Simulation summary

crystal  space group  theory  result
K2PbHgCl6  R3  LDA  hole mass (harmonic mean over directions) 0.737 m_e
TaHfSe2Te2  P-3m1, trigonal  optB88-vdW  density of states within about 0.2 eV of the Fermi level 0.482 states/eV per atom
TiCsKRbOF5  Imm2, orthorhombic  HSE06  lowest optical phonon at the zone centre (negative if imaginary) -63.93 cm⁻¹
SnTiO3  P21/m  r²SCAN+rVV10  formation energy -2.55 eV per atom